First-principles data

With Stillinger-Weber (force field), we obtain for a sheet of W2S3Se (+1% uniaxial strain in its plane, at right angles to a shortest lattice vector) an elastic strain energy of 1.109 meV per atom and a σ2D (uniaxial, tensile positive) of 1.215 N/m.

Calculations on Lu3NiGa5 in P-62m, No. 189 (+1% strain applied along the [0001] axis) with MACE-MPA-0 (machine-learned potential) yield an elastic strain energy of 0.686 meV per atom and a uniaxial normal stress (compression negative) of 1.196 GPa.

Calculations on K2NaAlF6 in Fm-3m (-1% biaxial strain in the (111) plane) with PET-MAD-S 1.6 (machine-learned potential) yield an elastic strain energy of 0.844 meV per atom and an avg. in-plane stress (+ = tension) of -1.020 GPa.

With PBE, we obtain for Na3LiZn2S4 in Imm2 (+1.6% uniaxial strain along [100]) an elastic strain energy of 1.216 meV per atom and a uniaxial normal stress (compression negative) of 1.134 GPa.

Calculations on Mg5ZnO6 in C2/m, No. 12 ((001) biaxial strain, ε = +1.2%) with PBEsol yield an elastic strain energy of 2.419 meV per atom and an avg. in-plane stress (+ = tension) of 3.602 GPa.

With MACE-MPA-0 (machine-learned potential), we obtain for Hf2Ge in I4/mcm, No. 140 ((001) biaxial strain, ε = -1%) an elastic strain energy of 3.440 meV per atom and an avg. in-plane stress (+ = tension) of -2.864 GPa.

Calculations on ZrSn3S8 in R-3m, No. 166 ((0001) biaxial strain, ε = +1.5%) with PBEsol yield an elastic strain energy of 2.746 meV per atom and an avg. in-plane stress (+ = tension) of 1.228 GPa.

Calculations on β-Sn3N4 (-4.5% strain applied along the [0001] axis) with PBEsol (remark: doubtful) yield an elastic strain energy of 25.06 meV per atom.

Calculations on Sn2CGe in R3m, No. 160 (+2% strain applied along the [1-100] axis) with MACE-MPA-0 (machine-learned potential) yield an elastic strain energy of 1.866 meV per atom and a uniaxial normal stress (compression negative) of 1.362 GPa.

Calculations on MgCd2O3 in P-3m1, No. 164 (under biaxial strain of +2% in the (0001) plane, other dimensions fixed) with PBE yield an elastic strain energy of 8.241 meV per atom and an avg. in-plane stress (+ = tension) of 5.413 GPa.

Calculations on Mo2SSe2Te in P3m1, No. 156 (-0.75% strain applied along the [0001] axis) with PBE+D3(BJ) yield an elastic strain energy of 0.344 meV per atom and a uniaxial normal stress (compression negative) of -0.534 GPa.

Calculations on Sc2InGa3N6 in Pm, No. 6 ((010) biaxial strain, ε = +1.5%) with PET-OMat-S (machine-learned potential) yield an elastic strain energy of 5.986 meV per atom and an avg. in-plane stress (+ = tension) of 5.366 GPa.